Simulation summary

Formula; System; Method; Length of the Mg-O bond to the dissociating ligand before dissociation [Å]; Wiberg-Mayer bond order to the leaving group (total); Relaxed force constant of the dissociating bond [N/m]; Atoms-in-molecules (AIM) charge on the leaving ligand in the reactant [e]; Bond snapping energy (electronic, unrelaxed fragments) [kJ/mol]
the gas-phase reaction MgCp(OtBu) → MgCp + OtBu; -; PBE0-D3(BJ); 1.766; 0.33; 338; -0.89; 393
gas-phase reaction MgCp2(thf) → MgCp2 + THF; thf: tetrahydrofuran; PBE0-D3(BJ); 2.144; 0.12; 44; -0.02; 75
the gas-phase reaction Mg(OSiMe3)2 → Mg(OSiMe3) + OSiMe3; -; PBE0-D3(BJ); 1.780; 0.30; 343; -0.88; 468